Calculated properties

## Y2Ga2AlInN6 (space group P1)
revPBE results
mixing energy relative to YGaAlN3 and YGaInN3 in the Cm structure: -6.963 meV/atom